Computed values

| formula | symmetry | system | functional | remark | result |
|---|---|---|---|---|---|
| clean Si(001)-2×1 | - | band of the symmetric Ge-H stretch of GeH3 bonded to Ge (one mode per cell) at the reacting site after the step GeH4(g) → GeH3* + H* (at neighbouring atoms of two dimers in one row (bare Si and bare Ge)), 2.4 nm² cell | GGA-PBEsol | the product may have lower forms | harmonic normal-mode frequency 2070 cm^-1 |
| bixbyite In2O3 | Ia-3, #206 | Hf_{In}-O_{i}, charge +1, C1 symmetry, atom: the defect's O, with 1 O, 1 Hf and 1 In as neighbours | r²SCAN | - | highest local vibrational mode (LVM) frequency with only this atom allowed to move 715 cm^-1; middle principal Einstein frequency of the atom with the rest of the lattice held fixed 526 cm^-1; Einstein wavenumber along the softest principal axis (all other atoms fixed) 247 cm^-1 |
| AlH2Cl* dissociation to AlHCl* + H* at the (111) surface of iridium | - | - | harmonic transition-state theory on optB88-vdW//rev-vdW-DF2 | the same calculation in rev-vdW-DF2 missed its lab check on barriers | log10 of the reactive uptake coefficient per gas-surface collision at T = 300 °C 0.0 |
| the gas-phase dissociative electron attachment e⁻ + SiHFCl → SiHCl⁻ + F | - | - | PBE0-D3(BJ)//ωB97X-D3(BJ) | not checked against measurements | thermodynamic energy threshold E_thr at 0 K 3.85 eV |